TiPN3 [No. 26], start: r²SCAN; GW (G₀W₀@r2SCAN); theoretical band gap 1.87 eV
TlPbLaCl6 [No. 174]; r2SCAN+rVV10; theoretical band gap 3.58 eV
Ba2MgH6 [No. 164]; G0W0 with spin-orbit coupling; theoretical band gap 4.90 eV
K3GeF7 [No. 127], start: r²SCAN; GW (G₀W₀@r2SCAN); theoretical band gap 9.97 eV
PbBr2O4 [No. 70]; DFT-HSE06; theoretical band gap 2.51 eV
Sr2HgS3 [No. 12]; DFT-HSE06; theoretical band gap 3.27 eV
CaTe2 [Pa-3]; DFT-HSE06; theoretical band gap 2.59 eV
AlSCl [No. 31]; r2SCAN+rVV10; theoretical band gap 4.15 eV
RhOF [No. 216]; GW (G₀W₀@r2SCAN); theoretical band gap 3.26 eV
Ga2Se2S [Imm2]; DFT-HSE06; theoretical band gap 2.38 eV
BaGaSbO [No. 31]; DFT-r2SCAN; theoretical band gap 1.29 eV
Ta2W2Al11 [No. 12]; DFT-r2SCAN; theoretical band gap 0.00 eV
BaHgAs [No. 187]; DFT (LDA); theoretical band gap 0.00 eV
Ti2Al7C [No. 166]; DFT-r2SCAN; theoretical band gap 0.00 eV
NiOsBe2 [No. 225]; DFT-r2SCAN; theoretical band gap 0.00 eV
Na2Ge2Se5 [No. 63]; DFT-HSE06; theoretical band gap 2.61 eV
K2AgNbO4 [Amm2]; DFT-HSE06; theoretical band gap 3.31 eV
ZnCrF8 [No. 148]; DFT-HSE06; theoretical band gap 1.47 eV
NaZnP [P4/nmm]; DD-RSH-CAM with spin-orbit coupling; theoretical band gap 2.14 eV
AlTh2SiN5 [No. 46]; DD-RSH-CAM with spin-orbit coupling; theoretical band gap 2.98 eV
WMo2S6 [No. 8]; DFT-HSE06; theoretical band gap 1.39 eV
Heusler LuAu2In; DFT-r2SCAN; theoretical band gap 0.00 eV
ZnGeTeO6 [No. 149]; DFT-HSE06; theoretical band gap 3.93 eV
RbBaP [No. 216]; r2SCAN+rVV10; theoretical band gap 1.25 eV